1. Sr2Cu2ZrSe5 in C2/m, +3% uniaxial strain along [010]: r2SCAN a 13.45 Å, unit-cell parameter b 4.167 Å, c lattice constant 9.470 Å, mass per unit volume 5.491 g/cm³, average nearest-neighbor distance 2.580 Å, shortest Cu nearest-neighbour distance 2.405 Å
2. BaAg2Sn3 in P6/mmm: RPA@r²SCAN E_form -0.28 eV per atom
3. Sn2SSe in R3m: rVV10 second-order elastic constant C33 34.88 GPa, second-order elastic constant C44 9.73 GPa, VRH Poisson's ratio 0.344
4. Ti6RuPd in Pm-3: LDA average volume per atom 14.9 Å³ per atom
5. HfNbGaC in P-6m2: HSE06 incompressibility 173 GPa
6. Zr2Ti2CrN5 in Cm, up-up-down spin configuration: PBEsol maximum local spin moment 1.871 Bohr magnetons, ΔE relative to the FM-initialised state 113.8 meV per Cr atom, D(E) averaged from about 0.4 eV below to about 0.4 eV above E_F 0.406 states/eV per atom, spin polarization P close to the Fermi level -1.25 %
7. Ga7P2N4Sb in R3m: r2SCAN mass per unit volume 5.320 g/cm³, average nearest-neighbor distance 2.083 Å, a 3.349 Å, c lattice constant 70.16 Å, average distance from the N site to its 4 nearest neighbors 2.010 Å
8. InGaMgO4 in R3m: HSE03 theoretical E_g^dir 3.619 eV
9. AgIn2F7 in R-3m, uniaxially strained by -0.75% along [0001]: PBEsol E(ε) − E(0) 0.280 meV atom⁻¹, axial stress under uniaxial loading (tensile positive) -0.831 GPa
10. KNaTa2O6 in Amm2: r²SCAN+rVV10 effective mass of electrons 0.42 m_e
11. Mn2Rh5Cu in I4/mmm, at 4 gigapascals: r2SCAN (remark: not the ground state) D(E) averaged from about 0.4 eV below to about 0.4 eV above E_F 1.045 states/eV per atom, spin polarization P close to the Fermi level -4.77 %, maximum local spin moment 3.600 Bohr magnetons
12. Zr3NiO in Cmcm, +1% uniaxial strain along [100], other dimensions held: PBEsol D(E) averaged from about 0.2 eV below to about 0.2 eV above E_F 0.683 states/eV per atom, E(ε) − E(0) 1.322 meV atom⁻¹, axial stress under uniaxial loading (tensile positive) 2.818 GPa